MgBe$_{3}$Te$_{4}$ (No. 121) was studied in HSE, where its calculated E$_{gap}$ equals 2.7 eV.
Within HSEsol, Mg$_{15}$BeGe$_{16}$Sb$_{31}$P (No. 1) is found to have a calculated E$_{gap}$ of 0.9 eV.
Within HSE, Cu$_{8}$Ni$_{4}$Fe$_{3}$AlS$_{16}$ (No. 81) is found to have a calculated E$_{gap}$ of 0.0 eV.
Within r2SCAN+D4, ordered W$_{0.75}$Mo$_{0.25}$ZnAl$_{2}$ (No. 11) is found to have a calculated E$_{gap}$ of 0.0 eV.
Within HSE, ZnAl(PO$_{4}$)F$_{2}$ (No. 33) is found to have a calculated E$_{gap}$ of 7.0 eV.
Within r²SCAN, PdCu4ZnSb (P4/nmm) is found to have a calculated E$_{gap}$ of 0.0 eV.
Within DD-RSH-CAM with spin-orbit coupling, SrAl2ThO6 (P4/mmm) is found to have a calculated E$_{gap}$ of 6.6 eV.
Within DD-RSH-CAM with spin-orbit coupling, La2SiO5 (P21/c) is found to have a calculated E$_{gap}$ of 7.7 eV. In the lab, La2SiO5 (P21/c) shows an optical gap of 4.94 eV (undoped, indirect Tauc plot, diffuse reflectance).